Computed values

* a single Ir adatom on monolayer 1T-HfS2: r²SCAN+rVV10 shortest interatomic distance to S at the equilibrium adsorption site (lowest in energy) 2.28 Å, Δz from the clean surface's topmost atom, at the most stable binding site 0.51 Å, Bader charge at the most stable site -0.11 e, magnitude of the Hirshfeld atomic spin population N↑ − N↓ of the adatom at the minimum-energy site 0.60 μ_B